Computed values

[r2SCAN+rVV10] Sr₅OS₄ in No. 79: pressure coefficient of the band gap dE_g/dP = -45.6 meV/GPa, theoretical V(dE_g/dV) = 2.49 eV, theoretical direct-gap volume deformation potential a_V = 2.40 eV, bulk modulus B = 54.5 GPa
[r2SCAN meta-GGA] CaAl₂O(BO₃)₂ in No. 167: pressure coefficient of the band gap dE_g/dP = 32.7 meV/GPa, theoretical V(dE_g/dV) = -3.57 eV, theoretical direct-gap volume deformation potential a_V = -3.57 eV, bulk modulus B = 109 GPa
[r2SCAN meta-GGA] Na2B12H12 in P21/c: pressure coefficient of the band gap dE_g/dP = 158 meV/GPa, theoretical V(dE_g/dV) = -2.00 eV, theoretical direct-gap volume deformation potential a_V = -2.14 eV, bulk modulus B = 12.7 GPa
[r2SCAN+rVV10] LiTl₂RhCl₆ in No. 164: pressure coefficient of the band gap dE_g/dP = -36.2 meV/GPa, theoretical V(dE_g/dV) = 0.75 eV, theoretical direct-gap volume deformation potential a_V = 1.22 eV, bulk modulus B = 20.8 GPa
[r2SCAN+U] FeIn2TiO6 in P1: pressure coefficient of the band gap dE_g/dP = -1.6 meV/GPa, theoretical V(dE_g/dV) = 0.27 eV, theoretical direct-gap volume deformation potential a_V = 0.10 eV, logarithmic volume derivative of the magnetic moment = 0.04, bulk modulus B = 166 GPa
[r2SCAN+rVV10] P2S7 in P-1: pressure coefficient of the band gap dE_g/dP = -94.9 meV/GPa, theoretical V(dE_g/dV) = 1.16 eV, theoretical direct-gap volume deformation potential a_V = 0.82 eV, bulk modulus B = 12.2 GPa
[r2SCAN meta-GGA] monoclinic RbH₂PO₄ in No. 14: pressure coefficient of the band gap dE_g/dP = 150 meV/GPa, theoretical V(dE_g/dV) = -3.70 eV, theoretical direct-gap volume deformation potential a_V = -3.70 eV, bulk modulus B = 24.6 GPa
[r2SCAN+rVV10] Ag₂HgSiTe₂Se₂ in No. 5: pressure coefficient of the band gap dE_g/dP = 180 meV/GPa, theoretical V(dE_g/dV) = -6.13 eV, theoretical direct-gap volume deformation potential a_V = -6.13 eV, bulk modulus B = 34.2 GPa
[r2SCAN meta-GGA] Sr₂InTaO₆ in No. 87: pressure coefficient of the band gap dE_g/dP = 49.1 meV/GPa, theoretical V(dE_g/dV) = -7.78 eV, theoretical direct-gap volume deformation potential a_V = -7.77 eV, bulk modulus B = 159 GPa
[r2SCAN meta-GGA] CaTaSbO₆ in No. 163: pressure coefficient of the band gap dE_g/dP = 15.9 meV/GPa, theoretical V(dE_g/dV) = -1.51 eV, theoretical direct-gap volume deformation potential a_V = -1.55 eV, bulk modulus B = 95.0 GPa
[r2SCAN+U] CeAgP₄O₁₂ in No. 14: pressure coefficient of the band gap dE_g/dP = -1.2 meV/GPa, theoretical V(dE_g/dV) = 0.06 eV, theoretical direct-gap volume deformation potential a_V = 0.02 eV, logarithmic volume derivative of the magnetic moment = 0.01, bulk modulus B = 49.6 GPa
[r2SCAN meta-GGA] Rb₃BiO₃ in No. 198: pressure coefficient of the band gap dE_g/dP = 102 meV/GPa, theoretical V(dE_g/dV) = -1.98 eV, theoretical direct-gap volume deformation potential a_V = -2.03 eV, bulk modulus B = 19.5 GPa
[r2SCAN+U+rVV10] NiCo5O12 in P-1: pressure coefficient of the band gap dE_g/dP = -37.9 meV/GPa, theoretical V(dE_g/dV) = 1.76 eV, logarithmic volume derivative of the magnetic moment = 0.26, bulk modulus B = 46.3 GPa
[r2SCAN meta-GGA] NaAl(CO₃)(OH)₂ in No. 74: pressure coefficient of the band gap dE_g/dP = 111 meV/GPa, theoretical V(dE_g/dV) = -6.50 eV, bulk modulus B = 58.5 GPa
[r2SCAN+rVV10] C₁₀H₈CaCuO₁₁ in No. 15: pressure coefficient of the band gap dE_g/dP = 5.1 meV/GPa, theoretical V(dE_g/dV) = -0.22 eV, theoretical direct-gap volume deformation potential a_V = 0.01 eV, bulk modulus B = 43.9 GPa
[r2SCAN+rVV10] KGdS2 in R-3m: pressure coefficient of the band gap dE_g/dP = -45.6 meV/GPa, theoretical V(dE_g/dV) = 2.16 eV, theoretical direct-gap volume deformation potential a_V = 2.16 eV, logarithmic volume derivative of the magnetic moment = 0.01, bulk modulus B = 47.5 GPa
[r2SCAN+U] Cu₅Mn₂O₁₀ in No. 2: pressure coefficient of the band gap dE_g/dP = 14.7 meV/GPa, theoretical V(dE_g/dV) = -0.90 eV, theoretical direct-gap volume deformation potential a_V = -1.00 eV, logarithmic volume derivative of the magnetic moment = 0.02, bulk modulus B = 61.2 GPa
[r2SCAN+rVV10] RbLaS₂ in No. 166: pressure coefficient of the band gap dE_g/dP = -35.1 meV/GPa, theoretical V(dE_g/dV) = 1.47 eV, theoretical direct-gap volume deformation potential a_V = 2.06 eV, bulk modulus B = 41.9 GPa
[r2SCAN+rVV10] C20H14O10Zn in P-1: pressure coefficient of the band gap dE_g/dP = -4.0 meV/GPa, theoretical V(dE_g/dV) = 0.08 eV, theoretical direct-gap volume deformation potential a_V = -0.36 eV, bulk modulus B = 19.4 GPa
[r2SCAN meta-GGA] Zr₆BCl₁₄ in No. 64: pressure coefficient of the band gap dE_g/dP = -39.3 meV/GPa, theoretical V(dE_g/dV) = 0.94 eV, theoretical direct-gap volume deformation potential a_V = 0.94 eV, logarithmic volume derivative of the magnetic moment = 0.12, bulk modulus B = 24.0 GPa
[r2SCAN meta-GGA] Bi2ScInO6 in R3: pressure coefficient of the band gap dE_g/dP = -20.7 meV/GPa, theoretical V(dE_g/dV) = 1.70 eV, theoretical direct-gap volume deformation potential a_V = 1.58 eV, bulk modulus B = 82.2 GPa
[r2SCAN meta-GGA] Al₄TiO₈ in No. 12: pressure coefficient of the band gap dE_g/dP = 12.4 meV/GPa, theoretical V(dE_g/dV) = -2.21 eV, theoretical direct-gap volume deformation potential a_V = -2.34 eV, bulk modulus B = 178 GPa
[r2SCAN+U] CuMg₂Co₃O₈ in No. 160: pressure coefficient of the band gap dE_g/dP = 0.8 meV/GPa, theoretical V(dE_g/dV) = -0.15 eV, theoretical direct-gap volume deformation potential a_V = 0.22 eV, logarithmic volume derivative of the magnetic moment = 0.26, bulk modulus B = 193 GPa
[r2SCAN meta-GGA] Al₇S₁₀ in No. 155: pressure coefficient of the band gap dE_g/dP = 77.8 meV/GPa, theoretical V(dE_g/dV) = -1.96 eV, theoretical direct-gap volume deformation potential a_V = -1.90 eV, bulk modulus B = 25.2 GPa
[r2SCAN+rVV10] C18H20N2NiO4 in P-1: pressure coefficient of the band gap dE_g/dP = -12.4 meV/GPa, theoretical V(dE_g/dV) = 0.17 eV, theoretical direct-gap volume deformation potential a_V = 0.12 eV, bulk modulus B = 13.6 GPa
[r2SCAN meta-GGA] α-AgSbS2 in C2/c: pressure coefficient of the band gap dE_g/dP = -88.2 meV/GPa, theoretical V(dE_g/dV) = 2.05 eV, theoretical direct-gap volume deformation potential a_V = 2.03 eV, bulk modulus B = 23.2 GPa
[r2SCAN meta-GGA] Sr₃MgNb₂O₉ in No. 164: pressure coefficient of the band gap dE_g/dP = 7.3 meV/GPa, theoretical V(dE_g/dV) = -1.10 eV, theoretical direct-gap volume deformation potential a_V = -1.73 eV, bulk modulus B = 151 GPa
[r2SCAN+rVV10] C₁₀H₁₈N₂O₈Zn in No. 14: pressure coefficient of the band gap dE_g/dP = -23.8 meV/GPa, theoretical V(dE_g/dV) = 0.45 eV, theoretical direct-gap volume deformation potential a_V = 0.55 eV, bulk modulus B = 19.0 GPa
[r2SCAN meta-GGA] YRhTe in F-43m: pressure coefficient of the band gap dE_g/dP = 62.9 meV/GPa, theoretical V(dE_g/dV) = -6.66 eV, theoretical direct-gap volume deformation potential a_V = -6.66 eV, bulk modulus B = 106 GPa
[r2SCAN meta-GGA] LaGaF6 in Fm-3m: pressure coefficient of the band gap dE_g/dP = 113 meV/GPa, theoretical V(dE_g/dV) = -9.57 eV, theoretical direct-gap volume deformation potential a_V = -9.57 eV, bulk modulus B = 84.7 GPa
[r2SCAN+rVV10] LaBiOTe₂ in No. 129: pressure coefficient of the band gap dE_g/dP = -41.2 meV/GPa, theoretical V(dE_g/dV) = 2.11 eV, theoretical direct-gap volume deformation potential a_V = 1.57 eV, bulk modulus B = 51.3 GPa
[r2SCAN meta-GGA] KAuF₄ in No. 140: pressure coefficient of the band gap dE_g/dP = -18.4 meV/GPa, theoretical V(dE_g/dV) = 0.50 eV, theoretical direct-gap volume deformation potential a_V = 0.46 eV, bulk modulus B = 27.2 GPa